DFT results

MACE-MPA-0 (machine-learned potential) predicts that GaAlNP (Pmm2, orthorhombic) has a formation energy of -0.54 eV per atom. GGA-PBEsol gives an atomically thin sheet of CuNiO4 a magnetic moment of 0.13 μB per atom. PET-OMat-S (machine-learned potential) predicts that Ag2GaAlO4 (P-6m2) (+1.6% biaxial strain in the (10-10) plane) has an energy relative to the unstrained cell of 6.238 meV/atom and a mean in-plane stress, positive in tension of 5.077 GPa. GGA-PBEsol gives L12 Ni3Ge (P = 6 GPa) a volume of 10.7 Å³ per atom. GGA-PBEsol gives Bi2VPO8 (I-4, tetragonal) a hole mass (harmonic mean over directions) of 1.052 m_e. GGA-PBE predicts that GeSiN2O (P21, monoclinic) (under biaxial strain of -2% in the (100) plane) has a strain normal to the (100) plane of 1.074 %. DFT-LDA gives MnNiAl (P63/mmc, hexagonal) (+1% strain applied along the [1-100] axis) a density of states within about 0.2 eV of the Fermi level of 0.691 states/eV per atom, a spin polarisation near the Fermi level of -38.09 % and a largest spin moment on one atom of 2.954 μB. r²SCAN+D3(BJ) gives HfSn3S8 (C2/m, monoclinic) (under biaxial strain of +1.5% in the (100) plane) a hole mass (harmonic mean over directions) of 0.691 m_e, an energy relative to the unstrained cell of 4.887 meV/atom and a mean in-plane stress, positive in tension of 2.294 GPa.